DFT results

Co(cyclo[CCHCHCHCH]) adsorbed on Si-terminated CoSi2(111) precovered with 2.0 Co(Cp) per nm², 1.49 nm² cell by r²SCAN+rVV10//rev-vdW-DF2 (remark: the same calculation in rev-vdW-DF2 missed its lab check on clean surfaces; the clean surface's cell may differ in width) → shift in adsorption energy vs. the clean surface (positive if weaker) 0.40 eV
3C-SiC (F-43m), Er on C's site, with chemical potentials relative to the elements of 0 eV for Er and 0 eV for C by r²SCAN with HSE06 band edges (remark: not converged with the cell's size; the guest's 4f shell is frozen; not checked against measurements) → formation energy E_f of the defect with charge +2 for a Fermi level at the top of the valence band 6.56 eV, formation energy E_f of the defect with charge -1 for a Fermi level at the top of the valence band 13.20 eV, formation energy with the Fermi level at midgap 8.79 eV
cubic strontium titanium oxide, Na interstitial (Na_i), with the pure elements as reservoirs by rev-vdW-DF2 with HSE06 band edges (remark: a lower state may be missing; not checked against measurements) → formation energy with the Fermi level at midgap 1.80 eV, favoured charge state with the Fermi energy at the middle of the band gap 1 e
half-Heusler MgPtSb, (001) top surface, current in that plane and perpendicular to [110], single crystal with fully diffuse surfaces by r²SCAN + a Boltzmann size-effect model (remark: not checked against measurements; its bulk resistivity comes from a calculation that missed its lab check) → 295 K resistivity of a square nanowire, 5 nm × 5 nm cross-section 36.1 μΩ·cm, 295 K resistivity of a square nanowire, 10 nm × 10 nm cross-section 23.3 μΩ·cm, 295 K resistivity of a square nanowire, 20 nm × 20 nm cross-section 17.0 μΩ·cm
fully passivated Si(100)-2×1 with one OH on each dimer atom along one side of the row and one H on each along the other, gain peak (mostly the twist of CH2 bonded to C and N) in the infrared difference spectrum (after less before, reacting groups only, field normal to the surface, 20 cm-1 line width) of the step O-H* + Hf(NEtMe)4 → O-Hf(NEtMe)3* + HNEtMe, 1.2 nm² cell by r²SCAN+rVV10 (remark: not checked against measurements; this method's intensities are noisy on Si and Ge, and weak ones by twofold or more; the product may have lower forms) → IR intensity increase ΔI per cell, as one line of the same peak height 7.6 km/mol
hexafluoroacetylacetone (enol) adsorbed on bare bixbyite Y2O3(111), coverage 0.52 per nm², intact by r²SCAN+rVV10 (remark: at best metastable, as a reacted form is lower in r2SCAN+rVV10) → shortest bond from adsorbate O to surface Y 2.46 Å, shortest bond from adsorbate F to surface Y 2.57 Å, shortest bond from adsorbate C to surface O 1.38 Å
second transition state in the aqueous cleavage of the Si-Si bond of SiH3-SiH3 (a cluster model of silicon) by water (helped by NH3), 3 further explicit waters, etchant at 1 mol/L, associative path; at this point: Si-Si breaks by ωB97M-V/SMD//B3LYP-D4 → Wiberg bond order between the central Si and the leaving Si 0.31, IAO net charge q(Si) of the central atom 0.89 e, IAO atomic charge on the departing Si atom -0.20 e
zinc blende gallium(III) phosphide, vacant P site (Va_P), charge -1, atom: P with 4 Ga at 2.35 to 2.38 Å, 3.9 Å from the defect by HSE06 ΔSCF on r²SCAN geometries (remark: such values missed their lab check, which had only other elements) → P 2p BE shift vs. pristine crystal -0.45 eV